Computed values

With r2SCAN, we obtain for a thin (110)-oriented layer of YPd₂Sn (about 7 Å thick, with Au for the outermost Pd) a density of electronic states g(E) within roughly 0.2 eV on either side of the Fermi level of 0.432 states/eV per atom.
Calculations on the Co₂NiAl (100) surface in I4̄m2, no. 119 (9.1 Å film) with r2SCAN yield a density of electronic states g(E) within roughly 0.2 eV on either side of the Fermi level of 0.767 states/eV per atom, a spin polarization near E_F of -55.52 % and a maximum spin magnetic moment on a single atom of 1.944 Bohr magnetons.
With TM, we obtain for the (11-20) surface of InGaTe in P3m1 (6.2 Å film) a density of electronic states g(E) within roughly 0.2 eV on either side of the Fermi level of 0.203 states/eV per atom.
Calculations on Ta₂Nb₂Ru in I4/mmm, no. 139 with AM05 yield a density of electronic states g(E) within roughly 0.2 eV on either side of the Fermi level of 0.615 states/eV per atom.
With rev-vdW-DF2, we obtain for an atomically thin sheet of titanium(III) oxide chloride in Pmmn, no. 59 (1 layer) a density of electronic states g(E) within roughly 0.2 eV on either side of the Fermi level of 0.535 states/eV per atom.
Calculations on La₄Y₄Sc in I4/mmm, no. 139 with r2SCAN yield a density of electronic states g(E) within roughly 0.2 eV on either side of the Fermi level of 1.653 states/eV per atom, a shear modulus (VRH average) of 16.31 GPa, a Young's modulus (Voigt–Reuss–Hill average) of 42.00 GPa, a c11 of 60.30 GPa, a c12 of 10.61 GPa and a c13 of 26.96 GPa.
Calculations on VRhNiZn in P4mm with HSE06 yield a density of electronic states g(E) within roughly 0.2 eV on either side of the Fermi level of 0.695 states/eV per atom and a mean Fermi velocity ⟨v_F⟩ of 4.001 10⁵ m/s.
Calculations on an atomically thin sheet of TaMoSe₃Te in Cm, no. 8 (2 layers) with MS-B86bl yield a density of electronic states g(E) within roughly 0.2 eV on either side of the Fermi level of 0.269 states/eV per atom.
Calculations on the Sc₆SeS₅ (010) surface in C2/m, no. 12 (11.0 Å film) with r2SCAN yield a density of electronic states g(E) within roughly 0.2 eV on either side of the Fermi level of 0.386 states/eV per atom.
Calculations on a thin (110)-oriented layer of YNiCu (about 9 Å thick (on the ordered crystal's own axes)) with r2SCAN yield a density of electronic states g(E) within roughly 0.2 eV on either side of the Fermi level of 0.590 states/eV per atom.
With PBEsol, we obtain for the (110) surface of TaNb2W3 in P4/mmm (9.1 Å film) a density of electronic states g(E) within roughly 0.2 eV on either side of the Fermi level of 0.789 states/eV per atom.
Calculations on the Pd₃Au₄ (010) surface in Immm, no. 71 (3.9 Å film) with PBEsol yield a density of electronic states g(E) within roughly 0.2 eV on either side of the Fermi level of 0.810 states/eV per atom.
Calculations on the YFe₄Sn₆ (001) surface in I4̄2m, no. 121 (4.7 Å film) with r2SCAN yield a density of electronic states g(E) within roughly 0.2 eV on either side of the Fermi level of 0.529 states/eV per atom, a spin polarization near E_F of 39.78 % and a maximum spin magnetic moment on a single atom of 2.990 Bohr magnetons.
With PBEsol, we obtain for the V₃Cr₂ (001) surface in I4/mmm, no. 139 (7.3 Å film) a density of electronic states g(E) within roughly 0.2 eV on either side of the Fermi level of 1.160 states/eV per atom.
With LDA, we obtain for hcp Ru in P63/mmc a density of electronic states g(E) within roughly 0.2 eV on either side of the Fermi level of 0.807 states/eV per atom and a mean Fermi velocity ⟨v_F⟩ of 6.497 10⁵ m/s.
Calculations on BaSbAs in P3m1, no. 156 with rev-vdW-DF2 yield a density of electronic states g(E) within roughly 0.2 eV on either side of the Fermi level of 0.182 states/eV per atom and a mean Fermi velocity ⟨v_F⟩ of 6.284 10⁵ m/s.